[HISS] Si vacancy with added 2 H near the interface of pseudomorphic Si0.75Ge0.25 on Si(001), 3.4 Å into the Si0.75Ge0.25 from interface 1 (remark: one site in one model; not checked against measurements): E_b relative to 2 free H atoms (positive if bound), at fixed charge q = -2 = 5.35 eV, E_bind (positive = bound) referenced to 2 H atoms in vacuum, E_F = E_V of Si0.75Ge0.25 = 6.37 eV, energy to remove 2 H atoms to the free-atom limit, Fermi level at the bottom of the Si0.75Ge0.25 conduction band = 5.56 eV
[hybrid DFT (HSE06)] V_O–2H complex near the interface of a-La2O3 on a-SiO2, 1.6 Å into the amorphous SiO2 from interface 1 (remark: one site in one model; not checked against measurements): E_b relative to 2 free H atoms (positive if bound), at fixed charge q = 0 = 5.03 eV, energy required to remove 2 H as free atoms, with E_F at the CBM of amorphous La2O3 = 5.03 eV
[hybrid DFT (HSE06)] V_N + 2H defect close to the Si3N4/Si(001) interface, 3.7 Å into the amorphous Si3N4 from interface 1 (remark: one site in one model; the passivant doesn't stay bonded at the defect; not checked against measurements): E_b relative to 2 free H atoms (positive if bound), at fixed charge q = +1 = 5.23 eV, binding energy w.r.t. 2 gas-phase H atoms (positive when bound), Fermi level at the valence band edge of Si = 5.23 eV, E_bind (positive = bound) referenced to 2 H atoms in vacuum, E_F = (E_VBM + E_CBM)/2 of Si = 5.23 eV
[HISS] N vacancy decorated with 2 H atoms in the interfacial region of Si3N4 on the polar faces of GaN, 5.1 Å into the amorphous Si3N4 from interface 1, the Ga face, (0001), of GaN against Si3N4 (remark: one site in one model; includes a wider rearrangement of the stack; its rebonding leaves an atom further out short of a bond; the passivant doesn't stay bonded at the defect; not checked against measurements): E_b relative to 2 free H atoms (positive if bound), at fixed charge q = +3 = 7.00 eV, E_bind (positive = bound) referenced to 2 H atoms in vacuum, E_F = E_V of GaN = 7.00 eV
[hybrid DFT (HSE06)] Ga vacancy holding 2 added H near the Al2SiO5-on-GaN(0001) interface, 3.5 Å into the GaN from interface 1, the Ga face, (0001), of GaN against Al2SiO5 (remark: one site in one model; the defect moves or rebonds away from this site; includes a wider rearrangement of the stack; not checked against measurements): E_bind (positive = bound) referenced to 2 H atoms in vacuum, E_F = (E_VBM + E_CBM)/2 of GaN = 8.57 eV
[DFT (r2SCAN)] N vacancy with added 2 H near the interface of pseudomorphic Al0.25Ga0.75N on GaN(0001), 1.6 Å into the GaN from interface 1, the Ga face, (0001), of GaN against Al0.25Ga0.75N (remark: one site in one model; not checked against measurements): E_b relative to 2 free H atoms (positive if bound), at fixed charge q = +1 = 4.41 eV, E_b relative to 2 free H atoms (positive if bound), at fixed charge q = 0 = 4.08 eV, E_b relative to 2 free H atoms (positive if bound), at fixed charge q = -1 = 4.09 eV, E_bind (positive = bound) referenced to 2 H atoms in vacuum, E_F = (E_VBM + E_CBM)/2 of GaN = 4.41 eV, energy to remove 2 H atoms to the free-atom limit, Fermi level at the bottom of the GaN conduction band = 4.41 eV
[HISS] V_O–2H complex near the interface of a-HfO2 on a-Al2O3, 0.1 Å into the amorphous Al2O3 from interface 1 (remark: one site in one model; not checked against measurements): E_b relative to 2 free H atoms (positive if bound), at fixed charge q = 0 = 6.20 eV, energy required to remove 2 H as free atoms, with E_F at the CBM of amorphous HfO2 = 5.26 eV